Al in place of one Co atom 4.1 Å below the Al/Co-terminated CoAl(110) surface
functional: BEEF-vdW on rescaled rev-vdW-DF2 geometries
remark: the same calculation in rev-vdW-DF2 missed its lab check on pure metals
incorporation energy of Al in place of Co with respect to crystalline Al and ferromagnetic crystalline Co: 1.71 eV

single Cu-for-Al substitution 2.2 Å under the mixed Al–Rh termination of RhAl(110)
functional: rev-vdW-DF2
remark: this method missed its lab check on pure metals; run without spin, though it may be magnetic
substitutional energy of Cu at the Al site (μ_Cu and μ_Al from the pure solids): 2.04 eV
energy change on moving the impurity to this site from an equivalent site 4.3 Å below the surface: 0.20 eV

wurtzite gallium nitride in P63mc, #186, substitutional sodium on the gallium site, overall spin moment 3 μB when the defect charge is +1, 2 μB when it is 0
functional: HISS + one-dimensional multiphonon theory with HSE06 coupling
remark: the spin is unsure; from an extrapolated curve; such values missed their lab check badly, and real capture can be far faster
hole capture cross-section σ_p at 300 K via direct multiphonon emission, defect charge q = 0 before capture: 6.5e-15 cm²

the gas-phase dissociation PtBr(CO)⁺ → Pt(CO)⁺ + Br
functional: ωB97M-V//ωB97X-D3(BJ)
remark: not checked against measurements
ΔE of dissociation at 0 K: 1.94 eV

gas-phase dissociative electron attachment e⁻ + AlMe2(NCO) → AlMe2⁻ + NCO
functional: PBE0-D3(BJ)//ωB97X-D3(BJ)
remark: not checked against measurements
thermodynamic threshold (T = 0 K): 4.55 eV

O vacancy near the interface of a SiO2 layer on the polar faces of GaN, interface 1, GaN (0001) (Ga face)/amorphous SiO2, d = 4.4 Å into the SiO2, site bonded to 2 Si atoms
functional: TASK
remark: one site in one model; one charge is only metastable; the defect moves or rebonds away from this site; not converged with the cell's size; the same calculation in HSE06 missed its lab check
trap energy E_T − E_V for the +2/0 transition, with respect to the GaN valence band: 3.56 eV

am-InGaZnO4, O atom (bonded to 1 In and 2 Ga; 3.19 Å from the defect) at an O vacancy holding one H (charge +1; as H on metal; the missing O was bonded to 3 In and 1 Zn; nearest metals Zn at 1.9 Å, In at 2.0 Å, In at 2.4 Å, In at 2.4 Å and Ga at 3.5 Å)
functional: DFT (r2SCAN)
remark: such values missed their lab check; a learned potential made the glass
C_Q (e²qQ/h) of ¹⁷O: 5.55 MHz
η_Q: 0.53

(2,4-dimethylpentadienyl)(ethylcyclopentadienyl)ruthenium adsorbed on bare Mo(110), undissociated, 0.89 molecules/nm²
functional: r2SCAN+rVV10
remark: partly dissociated, with a bond stretched by over 18%
net atoms-in-molecules (Bader) charge on the adsorbate: -2.08 e
change in surface work function due to the adsorbate: -1.46 eV

the gas-phase dissociative ionization e⁻ + SnHCl2 → SnCl2⁺ + H + 2 e⁻
functional: CCSD(T)//ωB97X-D3(BJ)
remark: not checked against measurements
thermodynamic threshold (T = 0 K): 11.00 eV

tetragonal ZrO2 (P42/nmc) with cation sites 3.12% occupied by Si and O sites 1.56% vacant, uncompensated, 0 GPa, Zr31SiO63 quasirandom supercell, single configuration
functional: HSE06 on r2SCAN+rVV10 geometries
remark: the same calculation in r2SCAN+rVV10 missed its lab check
ΔE relative to the polar Pca2_1 phase: -3.0 meV per formula unit

C14 Laves phase LuOs2, single-crystalline, (10-10) top surface, in-plane current with I ⟂ [-12-10], specularity parameter p = 0 at all surfaces
functional: r2SCAN + a Boltzmann size-effect model
remark: not checked against measurements; its bulk resistivity comes from a calculation that missed its lab check; the mean free path is too short for Boltzmann transport to be reliable
ρ(295 K) of a square wire, w = h = 5 nm: 54.7 uOhm cm
ρ(295 K) of a square wire, w = h = 10 nm: 51.3 uOhm cm
ρ(295 K) of a square wire, w = h = 20 nm: 49.6 uOhm cm

adsorbed CH3CH2CH2CH3 on the silicon-terminated (210) surface of TiSi (indexed with b < c < a)
functional: rev-vdW-DF2
r(C–C) within the adsorbate: 1.53 Å

transition state of the gas-phase oxidative addition Ir(MeCp) + CH3OH → IrH(CH3O)(MeCp), on the triplet surface
functional: ωB97X-D3(BJ)
abs(ν_imag): 1346 1/cm
sum of Hirshfeld charges on the atoms of the first reactant: 0.03 e
net unpaired spin population on the atoms from the first reactant: 1.68

gas-phase ion-pair formation e⁻ + C3H6 → allyl⁺ + H⁻ + e⁻, parent molecule: propene, allyl: allyl radical
functional: r2SCAN-D4//ωB97X-D3(BJ)
remark: not checked against measurements
thermodynamic threshold (T = 0 K): 11.05 eV

silicon-I, selenium on a lattice site paired with nitrogen on a lattice site, charge +1, atom: N with 3 Si at 1.83 to 1.84 Å, part of the defect
functional: r2SCAN ΔSCF
remark: such values missed their lab check; one k-point can split like atoms by about 0.3 eV
N 1s core-level binding energy shift relative to substitutional N on the Si site in charge state -1: 0.78 eV
initial-state N 1s binding-energy shift with respect to the N_Si defect with charge -1: 0.63 eV
final-state contribution to the N 1s core-level shift relative to N on the Si site in charge state -1: 0.15 eV

pyridine adsorbed on bare RuAl(110), undissociated, 1.00 molecules/nm²
functional: r2SCAN+rVV10
largest Δr(C–C) upon adsorption: 0.083 Å
largest change in C-H bond length on adsorption: 0.047 Å

amorphous oxide with a metal composition of In:Ga:Zn = 4:1:1, Ga atom (neighbours O at 1.83, 1.84 and 1.91 Å; H at 1.57 Å; nearest metal Ga at 2.98 Å; 1.57 Å from the defect) at an O vacancy holding one H (charge -1; as H on metal; the missing O was bonded to 2 In and 1 Ga; nearest metals In at 1.7 Å, In at 1.8 Å, In at 2.1 Å, In at 3.0 Å and In at 3.6 Å)
functional: LAK ΔSCF on r2SCAN geometries
remark: not checked against measurements; a learned potential made the glass; it may ionize in a larger cell; metals trap two of the electrons, and in HSE06 such forms are almost never as stable as charge +1; without the cell's charged background, about 0.2 eV higher per unit of positive charge
Ga 2p core-level shift (CLS) from the mean Ga binding energy in the pristine film: -0.23 eV

an O vacancy near the interface of Al2O3 on Al0.25Ga0.75N(0001), 3.2 Å into the amorphous Al2O3 from interface 2, the N face, (000-1), of Al0.25Ga0.75N against Al2O3, at a site bonded to 3 Al
functional: HISS
remark: one site in one model; includes a wider rearrangement of the stack; not converged with the cell's size; a lower structure may be missing; the same calculation in HSE06 missed its lab check
trap energy E_T − E_V for the +2/+1 transition, with respect to the Al0.25Ga0.75N valence band: 3.40 eV

reaction Al(Me-amd)Cl2* → AlCl2* + Me-amd* on Al-terminated θ-CuAl2(001), Me-amd: N,N'-dimethylacetamidinate
functional: rev-vdW-DF2
remark: this method puts whole depositions too far uphill
surface reaction energy ΔE, each adsorbate in its own cell: 0.20 eV

non-crystalline Ga-Zn oxide of metal composition Ga:Zn = 1:5, Zn atom (bonded to 4 O at 1.93 to 2.05 Å) (the lower in coupling of 2 such), defect-free, melt-quenched sample 2
functional: HSE06 on r2SCAN geometries
remark: such values missed their lab check; a learned potential made the glass
nuclear quadrupole coupling constant C_Q of ⁶⁷Zn: 20.6 MHz

pristine NiSi(010) in the Pnma setting with b as the smallest lattice parameter, Cl atom (bonded to Mo) of intact adsorbed MoOCl4, coverage = 0.89/nm2
functional: RPBE ΔSCF on r2SCAN+rVV10 geometries
remark: not checked against measurements; the thin slab distorts; the surface is metastable, as it has a lower form; at best metastable, as a reacted form is lower; a charge-transfer final state, so the main line may lie higher
chemical shift of the chlorine 2p3/2 binding energy relative to chlorine bonded to molybdenum in MoOCl4 vapour, corrected by adding the work function of the adsorbate-free surface: -3.60 eV

adatom on Ru(0001), reaction Ru(hfac)2* → Ru(hfac)2(g) at the added Ru atom (originally bonded to 3 Ru), cell area 1.57 nm²
functional: r2SCAN+rVV10
remark: not checked against measurements
energy cost of releasing the etch product from the surface into the gas phase: 5.70 eV

dissociative ionization of gaseous MgCl(OH) to MgCl⁺ + OH + 2e⁻ by electron impact
functional: CCSD(T)//ωB97X-D3(BJ)
remark: not checked against measurements
thermodynamic threshold (T = 0 K): 12.42 eV

wurtzite AlN with Mg on 4.17% of the cation sites and Si on 4.17% of the cation sites, stress-free, one quasi-random Al44Mg2Si2N48 cell, single domain
functional: hybrid DFT (HSE06)
remark: the same calculation in r2SCAN+rVV10 missed its lab check
d33: 5.3 pm/V
d31: -2.2 pm/V
d15: -2.7 pm/V
d33,f with in-plane substrate clamping, along c: 4.05 pm/V

solid Ru(C9H12)(C10H8) (C9H12 has SMILES C1=CC2CC=CC(C1)C2, C10H8 has SMILES c1ccc2ccccc2c1), molecular crystal, space group P-1, 2 formula units per primitive cell
functional: r2SCAN+rVV10//rev-vdW-DF2
remark: the same calculation in rev-vdW-DF2 missed its lab check on differences between like compounds
vibrationless sublimation energy Δ_subE at 0 K: 128.5 kJ/mol
solid-to-gas enthalpy change at 298 K: 123.6 kJ/mol

3R-like MoSi2N4 homobilayer with the stacking sequence AbBcBbA BcCaCcB, stacking listed bottom to top, anions in uppercase, symmetric dual-gate doping, electronic temperature 300 K, fixed atomic positions, step = top minus bottom vacuum potential, both extrapolated to the midplane between the outermost atoms
functional: r2SCAN+rVV10
remark: this method missed its lab check
step in electrostatic potential with 3×10¹³ free holes per cm²: 12.7 mV
step in electrostatic potential with 1×10¹³ free holes per cm²: 38.4 mV
step in electrostatic potential with 0.3×10¹³ free holes per cm²: 85.2 mV
potential step ΔV at zero doping: 129.7 mV
potential step at an electron density of 0.3×10¹³ cm⁻²: 75.3 mV
potential step at an electron density of 1×10¹³ cm⁻²: 34.0 mV

gas-phase dissociative electron attachment e⁻ + AsH(vinyl) → As(vinyl)⁻ + H
functional: CCSD(T)//ωB97X-D3(BJ)
remark: not checked against measurements
thermodynamic threshold (T = 0 K): 1.85 eV

reaction Pt(CH2CHCH2)2(g) + SiH3CH3(g) → PtSi(s) + CH3CHCH2(g) + C2H4(g) + C2H2(g) + 2 H2(g)
functional: ωB97M(2) with measured sublimation enthalpies and rev-vdW-DF2's formation energy of the solid
remark: the same calculation in ωB97M-V missed its lab check
change in enthalpy on reaction, ΔH, at 298 K: 0.11 eV

the gas-phase reaction SiH3(NHtBu) → SiH2 + tBuNH2
functional: PBE0-D3(BJ)
remark: not checked against measurements; the saddle lies below the separated products
ΔH‡ (298 K), one step: 270.3 kJ/mol
single-step entropy of activation, ΔS‡, at 298 K and 1 bar: -3 J/(mol K)

MnCl2(10-14), reaction Mn* + 2 Cl* + Hhfac(g) → Mn vacancy + MnCl(hfac)(g) + HCl(g) at a top Mn atom (originally bonded to 5 Cl), 1.58 nm² cell
functional: RPBE//r2SCAN+rVV10
remark: r2SCAN+rVV10 missed its lab check on which materials etch
overall reaction energy per removed atom: 1.09 eV

gaseous RuCl3⁻, quintet, anion of: ruthenium trichloride
functional: ωB97X-D3(BJ)
Hirshfeld atomic charge of Ru: 0.29 e
partial charge per Cl atom (Hirshfeld): -0.43 e
Hirshfeld spin on Ru: 3.30
Hirshfeld ρ_s per Cl atom: 0.23

hexagonal MoIr3 in P63/mmc, #194, no grain boundaries, completely diffuse surface scattering, orientation average
functional: r2SCAN + a Boltzmann size-effect model
remark: not checked against measurements; its bulk resistivity comes from a calculation that missed its lab check
ρ(295 K) of a square wire, w = h = 5 nm: 33.7 uOhm cm
ρ(295 K) of a square wire, w = h = 10 nm: 24.1 uOhm cm
ρ(295 K) of a square wire, w = h = 20 nm: 19.2 uOhm cm
ρ(295 K) of a square wire, w = h = 50 nm: 16.4 uOhm cm